Compound; Symmetry; Theory; Result
AgCdGaS3; Cm; r2SCAN+rVV10; "theoretical density 4.75 g/cm^3; E_compound − E_competing phases 30 meV atom⁻¹; energy of cohesion 3.44 eV/atom"
PdCrSbO6; P42nm; DFT-r2SCAN; "theoretical density 6.48 g/cm^3; E_compound − E_competing phases 4 meV atom⁻¹; energy of cohesion 4.47 eV/atom"
BaPb3O4; P-62c; r2SCAN+rVV10; "theoretical density 8.38 g/cm^3; E_compound − E_competing phases -12 meV atom⁻¹; energy of cohesion 4.55 eV/atom"
MnAl2Si; P21/c; DFT-r2SCAN; "theoretical density 3.84 g/cm^3; E_compound − E_competing phases 88 meV atom⁻¹; energy of cohesion 3.93 eV/atom"
Na2ZnSnO4; Pc; r2SCAN+rVV10; "theoretical density 4.27 g/cm^3; E_compound − E_competing phases 142 meV atom⁻¹; energy of cohesion 4.11 eV/atom"
Ag2CuSbS4; I-4; r2SCAN+rVV10; "theoretical density 4.98 g/cm^3; E_compound − E_competing phases 29 meV atom⁻¹; energy of cohesion 3.39 eV/atom"
Hg2BeTe3; Cc; DFT-r2SCAN; "theoretical density 7.21 g/cm^3; E_compound − E_competing phases 23 meV atom⁻¹; energy of cohesion 2.19 eV/atom"
Li2ZrTeO6; R3; r2SCAN+rVV10; "theoretical density 5.14 g/cm^3; E_compound − E_competing phases -4 meV atom⁻¹; energy of cohesion 5.24 eV/atom"
ErAlF6; Fm-3m; r2SCAN+rVV10; "theoretical density 4.20 g/cm^3; E_compound − E_competing phases 76 meV atom⁻¹"
Sc2Hf3N4; Immm; DFT-r2SCAN; "theoretical density 9.85 g/cm^3; E_compound − E_competing phases 60 meV atom⁻¹; energy of cohesion 6.98 eV/atom; DOS(EF) 0.23 per eV per atom"
Ag8MnGa7O16; C2/m; DFT-r2SCAN; "theoretical density 7.17 g/cm^3; E_compound − E_competing phases 18 meV atom⁻¹; energy of cohesion 4.27 eV/atom; DOS(EF) 0.01 per eV per atom"
ordered Mg0.25Cd0.25Zn0.5Te; I-42m; DFT-r2SCAN; "theoretical density 5.11 g/cm^3; E_compound − E_competing phases 15 meV atom⁻¹; energy of cohesion 2.52 eV/atom"
Ba3Cd2Sn3; Cmcm; DFT-r2SCAN; "theoretical density 6.07 g/cm^3; E_compound − E_competing phases 19 meV atom⁻¹; energy of cohesion 2.93 eV/atom; DOS(EF) 0.03 per eV per atom"
YZrPd6; P4/mmm; DFT-r2SCAN; "theoretical density 10.27 g/cm^3; E_compound − E_competing phases -5 meV atom⁻¹; energy of cohesion 5.18 eV/atom; DOS(EF) 0.19 per eV per atom"
Lu17PtAl6O36; P1; DFT-r2SCAN; "theoretical density 8.79 g/cm^3; E_compound − E_competing phases 72 meV atom⁻¹; energy of cohesion 6.92 eV/atom"
Ba2NCl; R-3m; r2SCAN+rVV10; "theoretical density 4.93 g/cm^3; E_compound − E_competing phases -54 meV atom⁻¹; energy of cohesion 4.30 eV/atom"